Simulation summary

[G0W0@r²SCAN + r²SCAN+rVV10 relaxation energies] 3R-indium(II) selenide, interstitial P (remark: a lower state may be missing; not converged with the cell's size; not checked against measurements): transition level above valence band (+1/0) = 0.46 eV, transition level above valence band (0/-1) = 0.83 eV
[HSEsol] low quartz (silicon dioxide), interstitial H complexed with an O interstitial, most stable geometry for each charge state (remark: not checked against measurements): transition level above valence band (0/-1) = 2.76 eV, pressure coefficient of the transition level's height above the valence band (0/-1) = 10 meV/GPa, pressure coefficient of the transition level's depth below the conduction band (0/-1) = 94 meV/GPa
[PBEsol on r²SCAN geometries] Cu interstitial in a-Zr₂Al₂O₇, lowest-energy site per supercell, averaged over supercells (remark: not checked against measurements; a learned potential made the glass): transition level above valence band (+2/+1) = 1.25 eV
[r²SCAN with HSE06 band edges] monoclinic gallia, interstitial Cr (remark: a lower state may be missing; less sure for a partly filled d or f shell; the host's gap may be too narrow): transition level above valence band (+1/0) = 3.77 eV, transition level below conduction band (+1/0) = 0.42 eV
[r²SCAN with HSE06 band edges] ScAl7N8 in Cm, Co on Al's site, an ordered alloy, on the 2a site with 4 N neighbours at a mean 1.91 Å (remark: less sure for a partly filled d or f shell; the host's gap may be too narrow; this method missed its lab check): transition level above valence band (+1/0) = 1.21 eV, transition level below conduction band (+1/0) = 4.14 eV, transition level above valence band (0/-1) = 2.49 eV, transition level below conduction band (0/-1) = 2.85 eV, transition level above valence band (-1/-2) = 4.80 eV, transition level below conduction band (-1/-2) = 0.55 eV
[HSE06] B-niobia, Ge incorporated on the Nb sublattice (remark: a charge may not be stable; the host's gap is unsure; not checked against measurements): transition level above valence band (+1/0) = 0.99 eV, transition level below conduction band (+1/0) = 3.18 eV, transition level above valence band (0/-1) = 1.16 eV, transition level below conduction band (0/-1) = 3.01 eV
[r2SCAN] additional Mo atom dissolved in a-SiC:H (42% H), lowest-energy site per supercell, averaged over supercells (remark: not checked against measurements; the glass is a bond-switching model): transition level above valence band (+1/0) = 0.79 eV
[DD-RSH-CAM] elemental silicon, substitutional Er (remark: not converged with the cell's size; a charge may not be stable; this method missed its lab check; 4f levels left out): transition level above valence band (+1/0) = 0.35 eV, transition level below conduction band (+1/0) = 0.73 eV, transition level above valence band (0/-1) = 0.53 eV, transition level below conduction band (0/-1) = 0.55 eV [experiment: Si (Fd-3m): defect level below the conduction band = 170 meV (for Er, donor, Er-related defect, thermal activation energy of photocurrent, junction photocurrent spectroscopy)]
[HSE06] cubic yttrium(III) oxide in Ia3̄, cubic, F incorporated on the O sublattice complexed with F incorporated on the O sublattice, most stable geometry for each charge state (remark: the pair may not be bound; its two charges lie on unlike sites or axes; not checked against measurements): transition level above valence band (+2/0) = 4.71 eV, pressure coefficient of the transition level's height above the valence band (+2/0) = 8 meV/GPa, pressure coefficient of the transition level's depth below the conduction band (+2/0) = 21 meV/GPa
[dielectric-dependent range-separated hybrid r²SCAN] H adatom on free-standing monolayer GeSe (puckered) (remark: one charge is never the lowest in HSE06 (negative U); such values missed their lab check): transition level above valence band (+1/0) = 1.50 eV, transition level below conduction band (+1/0) = 1.16 eV, transition level relative to the vacuum level (+1/0) = -4.02 eV, transition level above valence band (0/-1) = 1.19 eV, transition level below conduction band (0/-1) = 1.47 eV, transition level relative to the vacuum level (0/-1) = -4.33 eV
[HSE06] wurtzite AlN in P63mc, Zr on Al's site, in its lowest form at each charge (remark: not checked against measurements): transition level above valence band (+1/0) = 4.58 eV, pressure coefficient of the transition level's height above the valence band (+1/0) = 7 meV/GPa, pressure coefficient of the transition level's depth below the conduction band (+1/0) = 37 meV/GPa
[DD-RSH-CAM] alpha-trisilicon tetranitride in P31c, trigonal, Zn incorporated on the Si sublattice, Wyckoff position 6c, coordinated by 4 N at an average distance of 1.73 Å: transition level above valence band (0/-1) = 1.51 eV, transition level below conduction band (0/-1) = 5.74 eV, transition level above valence band (-1/-2) = 2.27 eV, transition level below conduction band (-1/-2) = 4.98 eV
[HSE06] Zn2SnO4 in P4122, Ca on Sn's site (remark: a charge may not be stable; the carriers may be the host's own; the host's gap may be too narrow): transition level above valence band (+2/+1) = 0.15 eV, transition level below conduction band (+2/+1) = 3.18 eV
[HISS] 4H-carborundum in P6₃mc, hexagonal, interstitial Pt, net spin moment: 1 μB for charge -1, 0 μB for charge -2 (remark: this method missed its lab check): transition level above valence band (-1/-2) = 3.41 eV, transition level below conduction band (-1/-2) = 0.27 eV
[r²SCAN+rVV10+SOC] CH group replacing one S atom in a suspended 1T-HfS₂ monolayer (remark: one charge is never the lowest in HSE06 (negative U); such values missed their lab check): transition level above valence band (+1/0) = 0.49 eV, transition level below conduction band (+1/0) = 1.08 eV, transition level relative to the vacuum level (+1/0) = -6.15 eV
[r²SCAN+rVV10 with HSE06 band edges] h-BN in P63/mmc, interstitial Si (remark: a lower state may be missing; a charge may not be stable; an unsure finite-size correction; the host's gap may be too narrow): transition level above valence band (-2/-3) = 5.44 eV, transition level below conduction band (-2/-3) = 0.08 eV
[r²SCAN with HSE06 band edges] B-tantalum(V) oxide, Ir incorporated on the Ta sublattice (remark: spin-orbit coupling matters here, and is left out; less sure for a partly filled d or f shell; the host's gap is unsure): transition level above valence band (+3/+2) = 0.73 eV, transition level below conduction band (+3/+2) = 4.01 eV, transition level above valence band (+2/+1) = 1.00 eV, transition level below conduction band (+2/+1) = 3.74 eV, transition level above valence band (+1/0) = 1.83 eV, transition level below conduction band (+1/0) = 2.91 eV
[r²SCAN+rVV10+SOC] substrate-free 1L 2H-WSe₂ containing an intralayer Fe interstitial (remark: the same atoms are lower as another defect; such values missed their lab check): transition level above valence band (+2/+1) = -0.75 eV, transition level below conduction band (+2/+1) = 2.16 eV, transition level relative to the vacuum level (+2/+1) = -5.84 eV, transition level above valence band (+1/0) = 0.33 eV, transition level below conduction band (+1/0) = 1.09 eV, transition level relative to the vacuum level (+1/0) = -4.76 eV
[dielectric-dependent range-separated hybrid r²SCAN] vacancy of Mo in free-standing monolayer MoS2 (2H) under 2% biaxial compression (remark: such values missed their lab check): transition level above valence band (+1/0) = 0.59 eV, transition level below conduction band (+1/0) = 2.42 eV, transition level relative to the vacuum level (+1/0) = -5.98 eV, transition level above valence band (0/-1) = 1.63 eV, transition level below conduction band (0/-1) = 1.38 eV, transition level relative to the vacuum level (0/-1) = -4.95 eV
[r²SCAN+rVV10 with HSE06 band edges] cristobalite-like GeSe2 in I-42d, interstitial F (remark: a lower state may be missing): transition level above valence band (+1/-1) = 0.95 eV, transition level below conduction band (+1/-1) = 1.42 eV
[dielectric-dependent range-separated hybrid r²SCAN] an adatom of Cl on free-standing monolayer 1T-SnS2 (remark: such values missed their lab check): transition level above valence band (+1/-1) = 2.16 eV, transition level below conduction band (+1/-1) = 1.43 eV, transition level relative to the vacuum level (+1/-1) = -5.87 eV
[HSE06] tungstenite (tungsten disulphide) in P6₃/mmc, hexagonal, Ge incorporated on the W sublattice: transition level above valence band (0/-1) = 0.27 eV, transition level below conduction band (0/-1) = 1.32 eV, transition level above valence band (-1/-2) = 0.91 eV, transition level below conduction band (-1/-2) = 0.68 eV
[HSE06] baddeleyite (zirconium oxide), Ti incorporated on the Zr sublattice (remark: less sure for a partly filled d or f shell; a charge may not be stable; the host's gap may be too narrow; this method missed its lab check): transition level above valence band (-1/-2) = 5.15 eV, transition level below conduction band (-1/-2) = 0.11 eV
[DD-RSH-CAM] HfSiO4 in I41/amd, interstitial B (remark: a lower state may be missing; this method missed its lab check): transition level above valence band (+3/+1) = 5.58 eV, transition level below conduction band (+3/+1) = 3.28 eV, transition level above valence band (+1/-1) = 6.35 eV, transition level below conduction band (+1/-1) = 2.51 eV
[DD-PBE0 on r²SCAN geometries] an extra Co atom in porous organosilicate glass (SiCOH) with two methyl groups to three Si, mean over cells' lowest sites (remark: not checked against measurements; the glass is a bond-switching model): transition level above valence band (+2/+1) = 4.91 eV
[DD-r²SCAN] gallium(III) nitride, Be incorporated on the Ga sublattice, net spin moment: 1 μB for charge 0, 0 μB for charge -1 (remark: this level is far from its measurements): transition level above valence band (0/-1) = 0.73 eV, transition level below conduction band (0/-1) = 2.96 eV [experiment: GaN (P63mc): defect level above the valence band = 150 meV (for Be, acceptor, optical ionization energy, photoluminescence), defect level above the valence band = 113 meV (for Be, acceptor)]
[dielectric-dependent range-separated hybrid r²SCAN] Te-site C in free-standing 2H-MoTe₂ single layer (remark: the defect holds the carrier little better than the perfect sheet does; such values missed their lab check): transition level above valence band (-1/-2) = 1.99 eV, transition level below conduction band (-1/-2) = -0.09 eV, transition level relative to the vacuum level (-1/-2) = -3.41 eV
[HSE06] free-standing 2H-MoSe₂ monolayer with an adsorbed Li atom (remark: the defect holds the carrier little better than the perfect sheet does; such values missed their lab check): transition level above valence band (0/-1) = 2.16 eV, transition level below conduction band (0/-1) = -0.18 eV, transition level relative to the vacuum level (0/-1) = -3.56 eV
[dielectric-dependent range-separated hybrid r²SCAN] O adatom on free-standing monolayer GeS (puckered) (remark: the same atoms are lower as another defect; an unsure charge correction; such values missed their lab check): transition level above valence band (0/-2) = 2.61 eV, transition level below conduction band (0/-2) = 0.85 eV, transition level relative to the vacuum level (0/-2) = -3.53 eV
[r²SCAN with HSE06 band edges] carbon in Fd3̄m, cubic, substitutional Re (remark: spin-orbit coupling matters here, and is left out; less sure for a partly filled d or f shell; the host's gap may be too narrow): transition level above valence band (+1/0) = 1.75 eV, transition level below conduction band (+1/0) = 3.55 eV
[PBEsol on r²SCAN geometries] an extra Ru atom in organosilicate glass (SiCOH) with one methyl group to three Si, mean over cells' lowest sites (remark: not checked against measurements; the glass is a bond-switching model; this method may prefer other sites): transition level above valence band (+2/0) = 1.40 eV, transition level above valence band (0/-1) = 4.54 eV
[r2SCAN] monoclinic hafnium dioxide in P2₁/c, monoclinic, O vacancy, most stable geometry for each charge state (remark: not checked against measurements): transition level above valence band (+2/+1) = 2.85 eV, pressure coefficient of the transition level's height above the valence band (+2/+1) = -10 meV/GPa, pressure coefficient of the transition level's depth below the conduction band (+2/+1) = 16 meV/GPa